LaCuZn₂Si (#44) by PET-OMAD-S (machine-learned potential) → modulus of rigidity (Hill average) 41.18 GPa, Hill-averaged Young's modulus 106.8 GPa, Poisson's ratio (Hill) 0.297, longitudinal sound velocity vl (polycrystalline) 4.574 km s⁻¹, polycrystalline shear wave velocity 2.458 km s⁻¹, Debye characteristic temperature from elastic data 314.1 K
ordered Mg₀.₂Hg₀.₈S (#156), ordered P3m1 structure with 20% unlike-atom pairs by SevenNet-0+D3(BJ) (machine-learned potential) → modulus of rigidity (Hill average) 10.93 GPa, Hill-averaged Young's modulus 30.70 GPa, c11 68.43 GPa, c12 49.60 GPa, c13 41.14 GPa, c33 81.53 GPa
CdAl4P4S (R3m) by PET-OMat-S (machine-learned potential) → modulus of rigidity (Hill average) 40.77 GPa, Hill-averaged Young's modulus 103.8 GPa, c11 136.8 GPa, c12 48.94 GPa, c13 40.53 GPa, c33 154.0 GPa
InAl₂AsSb₂ (#8) by PET-OMat-S (machine-learned potential) → modulus of rigidity (Hill average) 26.28 GPa, Hill-averaged Young's modulus 66.84 GPa, Poisson's ratio (Hill) 0.272, empirical Vickers hardness estimate 3.968 GPa, longitudinal sound velocity vl (polycrystalline) 4.296 km s⁻¹, polycrystalline shear wave velocity 2.405 km s⁻¹
Ti₅Mg₂ (#12) by PET-OMat-S (machine-learned potential) → modulus of rigidity (Hill average) 40.45 GPa, Hill-averaged Young's modulus 102.9 GPa, Poisson's ratio (Hill) 0.272, longitudinal sound velocity vl (polycrystalline) 5.864 km s⁻¹, polycrystalline shear wave velocity 3.283 km s⁻¹, Debye characteristic temperature from elastic data 413.6 K
MgHg₂Zn₂Se₅ (#160), lattice fixed to that of CdHg₂Zn₂Se₅ by DFT-PBEsol → modulus of rigidity (Hill average) 17.72 GPa, Hill-averaged Young's modulus 47.58 GPa, c11 73.25 GPa, c12 38.58 GPa, c13 34.81 GPa, c33 91.95 GPa
RbMgIrCl₆ (#149) by PET-MAD-S 1.6 (machine-learned potential) → modulus of rigidity (Hill average) 10.06 GPa, Hill-averaged Young's modulus 26.03 GPa, c11 44.07 GPa, c12 17.05 GPa, c13 12.44 GPa, c33 25.74 GPa
IrInS₄ (#10), lattice fixed to that of IrAuS₄ by PET-MAD-S 1.6 (machine-learned potential) → modulus of rigidity (Hill average) 37.83 GPa, Hill-averaged Young's modulus 92.50 GPa, Poisson's ratio (Hill) 0.223, longitudinal sound velocity vl (polycrystalline) 4.077 km s⁻¹, polycrystalline shear wave velocity 2.436 km s⁻¹, Debye characteristic temperature from elastic data 301.4 K